DFT results

At the RPBE level, Mo self-diffusion along the coincidence interface of Mo(110) with Ta-terminated WC-type TaN(0001) (domain-matched at 15:14 surface unit cells, 0.4° twist, TaN carrying strains of 1.4% and -0.7%) (remark: the same calculation in r2SCAN missed its lab check; an idealized interface; metastable, as the host can rebuild around the defect) shows an energy of formation of a Mo self-interstitial of 5.06 eV.
At the PBE0-D3(BJ) level, the gas-phase reaction Mo(NEt2)6 + NH3 → Mo(NH2)(NEt2)5 + HNEt2 (remark: not checked against measurements; a species has a lower, rearranged form) shows an enthalpy change of the reaction at 298 K of -16.1 kJ mol⁻¹ and an entropy change of the reaction at 298 K and 1 bar of 60 J/(mol K).
At the RPBE//r²SCAN+rVV10 level, the reaction Hf(Me2amd)3* + F* → Hf vacancy + HfF(Me2amd)3(g) (Me2amd = N,N'-dimethylacetamidinate) at a top Hf atom (originally bonded to 5 F and 1 O) on amorphous HfO2 surface with an F coverage of 6.7 nm⁻² (in-plane supercell area: 1.19 nm2) (remark: not checked against measurements; a state may be metastable; crowded by its periodic images; one patch of a glass that a learned potential made; the surface is metastable, as it has a lower form) shows an E_des(etch product) of 0.41 eV.
According to detailed balance with unit sticking on r²SCAN+rVV10//rev-vdW-DF2, CH4 adsorbed on Al-terminated θ-CuAl2(001) (remark: the same calculation in rev-vdW-DF2 missed its lab check on binding energies) has a base-10 logarithm of the desorption rate constant in s⁻¹ at 200 °C of 11.3, a base-10 logarithm of the desorption rate constant in s⁻¹ at 300 °C of 11.4 and a base-10 logarithm of the desorption rate constant in s⁻¹ at 400 °C of 11.4.